DFT results

Q: What does HSE06 give for neutral gallium on the scandium site (GaSc) (next to 4 Cu, 1 Ga, 3 Ru and 6 Sc) in intermetallic Sc4RuCu2Ga (No. 166) (32 atoms/cell)?
A: The density of states within about 0.4 eV of the Fermi energy is 0.460 states/eV per atom.

Q: What does rev-vdW-DF2 give for Li substituting for Nb in Nb3Te (Pm-3n) (16.7% Li)?
A: The density of states within about 0.4 eV of the Fermi energy is 0.693 states/eV per atom.